At the PBEsol level, cubic ordered NaBr0.75Cl0.25 [Pm-3m] (under an applied pressure of 0.5 GPa) shows a length of lattice vector a of 5.820 Å, a density of 3.092 g/cm³, a mean nearest-neighbour distance of 2.910 Å, a minimum distance from Na to its nearest neighbors of 2.910 Å, a longest Na–neighbour distance in the first coordination sphere of 2.910 Å and a volumetric strain of -2.104 %.